- interstitially dissolved H at the (101) twin boundary in NiSi of MnP type, 1 solute atom per 1.01 nm²: r²SCAN (remark: not checked against measurements) segregation energy from an interstitial site in bulk NiSi (negative if bound) (most stable site) -0.79 eV